- Na4 O5 Os1 (I4/m, No. 87): r2SCAN (remark: the magnetic order is undecided) largest atomic moment 0.79 μB, magnetisation 0.00 T, lead of parallel spins over the best other order 0.0 meV per magnetic atom
- BeHF (P-1): HSE06 computed band gap 7.30 eV